Within PBEsol ΔSCF on r2SCAN+rVV10 geometries, a Br atom (bonded to H, and to Ru of the surface) of intact adsorbed HBr on bare RuAl(110) (coverage 1.00 per nm²) (remark: not checked against measurements; at best metastable, as a reacted form is lower) is found to have a core-level Br 3d5/2 binding-energy shift (relative to Br bonded to H in gaseous HBr, after adding the adsorbate-free surface's work function) of -1.88 eV.
Within r2SCAN ΔSCF on r2SCAN+rVV10 geometries, a Br atom (bonded to Hf, and to 3 Ru of the surface; one of 2 alike) of intact adsorbed HfBr4 on (2×2)-O/Ru(0001) (0.25 ML, hcp hollow) (areal coverage of 0.99 per square nanometer) (remark: not checked against measurements; partly dissociated, with a bond stretched by over 18%; a bond of the surface opens) is found to have a core-level Br 3d5/2 binding-energy shift (relative to Br bonded to Hf in gaseous HfBr4, after adding the adsorbate-free surface's work function) of -1.61 eV, an initial-state part of the Br 3d5/2 shift (relative to Br bonded to Hf in gaseous HfBr4, after adding the adsorbate-free surface's work function) of 1.15 eV and a final-state (screening) part of the Br 3d5/2 shift (relative to Br bonded to Hf in gaseous HfBr4, after adding the adsorbate-free surface's work function) of -2.76 eV.
Within r2SCAN ΔSCF on r2SCAN+rVV10 geometries, a Br atom (bonded to Hf, and to 2 Cu of the surface; one of 2 alike) of intact adsorbed HfBr4 on clean Cu(111) surface (areal coverage of 1.14 per square nanometer) (remark: not checked against measurements) is found to have a core-level Br 3d5/2 binding-energy shift (relative to Br bonded to Hf in gaseous HfBr4, after adding the adsorbate-free surface's work function) of -2.29 eV, an initial-state part of the Br 3d5/2 shift (relative to Br bonded to Hf in gaseous HfBr4, after adding the adsorbate-free surface's work function) of 0.18 eV and a final-state (screening) part of the Br 3d5/2 shift (relative to Br bonded to Hf in gaseous HfBr4, after adding the adsorbate-free surface's work function) of -2.47 eV.
A Br atom (no bond to the surface; accepting 5 H bonds from O) of reacted HBr (split into Br (with no bond to the surface) and H (on O)) on amorphous HfO2 surface with OH at an areal density of 6.7 nm⁻² (areal coverage of 0.84 per square nanometer) was studied in HSE06 ΔSCF on r2SCAN+rVV10 geometries (remark: not checked against measurements; one small patch, and a learned potential made the glass; other products may be lower), where its core-level Br 3d5/2 binding-energy shift (relative to Br bonded to H in gaseous HBr) equals -4.79 eV.
Within r2SCAN ΔSCF on r2SCAN+rVV10 geometries, a Br atom (bonded to 3 Rh of the surface; one of 2 alike) of reacted Br2 (split into 2 × Br (on Rh)) on clean Rh(111) surface (areal coverage of 1.01 per square nanometer) (remark: not checked against measurements; other products may be lower) is found to have a core-level Br 3d5/2 binding-energy shift (relative to Br bonded to Br in gaseous Br2, after adding the adsorbate-free surface's work function) of -3.30 eV, an initial-state part of the Br 3d5/2 shift (relative to Br bonded to Br in gaseous Br2, after adding the adsorbate-free surface's work function) of 0.25 eV and a final-state (screening) part of the Br 3d5/2 shift (relative to Br bonded to Br in gaseous Br2, after adding the adsorbate-free surface's work function) of -3.55 eV.
Within PBEsol ΔSCF on r2SCAN+rVV10 geometries, a Br atom (bonded to Si of the surface) of reacted SiBr4 (split into Br3Si (on Ni and Si) and Br (on Si)) on bare NiSi(010), in the setting Pnma, whose b is the shortest axis (coverage 0.89 per nm²) (remark: not checked against measurements; the thin slab distorts; the surface is metastable, as it has a lower form; other products may be lower) is found to have a core-level Br 3d5/2 binding-energy shift (relative to Br bonded to Si in gaseous SiBr4, after adding the adsorbate-free surface's work function) of -2.94 eV.
A Br atom (bonded to Si of the surface) of reacted HfBr4 (split into Br3ClHf (with Cl from the slab, with no bond to the surface) and Br (on Si)) on (2×1)-reconstructed Si(100) surface with each dimer atom capped by one Cl (areal coverage of 0.85 per square nanometer) was studied in HSE06 ΔSCF on r2SCAN+rVV10 geometries (remark: not checked against measurements; other products may be lower), where its core-level Br 3d5/2 binding-energy shift (relative to Br bonded to Hf in gaseous HfBr4) equals -1.52 eV.
A Br atom (in Br3Hf; bonded to Hf) of reacted HfBr4 (split into Br3Hf (on N) and Br (on Si)) on amorphous Si3N4 slab terminated by NH2 (4.3 nm⁻²) and NH (4.3 nm⁻²) (areal coverage of 0.86 per square nanometer) was studied in r2SCAN ΔSCF on r2SCAN+rVV10 geometries (remark: not checked against measurements; one small patch, and a learned potential made the glass; the surface is metastable, as it has a lower form; other products may be lower), where its core-level Br 3d5/2 binding-energy shift (relative to Br bonded to Hf in gaseous HfBr4) equals -3.55 eV, its initial-state part of the Br 3d5/2 shift (relative to Br bonded to Hf in gaseous HfBr4) equals -2.56 eV and its final-state (screening) part of the Br 3d5/2 shift (relative to Br bonded to Hf in gaseous HfBr4) equals -0.99 eV.
A Br atom (bonded to Ti; accepting an H bond from O; one of 4 alike) of intact adsorbed TiBr4 on surface-hydroxylated (0001) α-Al2O3 (areal density of bridging OH = 15.3 nm⁻²) (areal coverage of 0.73 per square nanometer) was studied in PBEsol ΔSCF on r2SCAN+rVV10 geometries (remark: not checked against measurements), where its core-level Br 3d5/2 binding-energy shift (relative to Br bonded to Ti in gaseous TiBr4) equals -3.62 eV.
Within PBEsol ΔSCF on r2SCAN+rVV10 geometries, a Br atom (bonded to 3 Mo of the surface; one of 2 alike) of reacted Br2 (split into 2 × Br (on Mo)) on clean Mo(110) surface (areal coverage of 0.89 per square nanometer) (remark: not checked against measurements; other products may be lower) is found to have a core-level Br 3d5/2 binding-energy shift (relative to Br bonded to Br in gaseous Br2, after adding the adsorbate-free surface's work function) of -3.03 eV.
Within PBEsol ΔSCF on r2SCAN+rVV10 geometries, a Br atom (in Br3Hf; bonded to Hf; one of 2 alike) of reacted HfBr4 (split into Br3Hf (on O and Si) and Br (on Si)) on dried amorphous SiO2 substrate with exposed, strained silicon sites and 1.4 × 10¹⁴ free OH groups per cm² (areal coverage of 0.69 per square nanometer) (remark: not checked against measurements; one small patch, and a learned potential made the glass; the surface is metastable, as it has a lower form; other products may be lower) is found to have a core-level Br 3d5/2 binding-energy shift (relative to Br bonded to Hf in gaseous HfBr4) of -1.68 eV.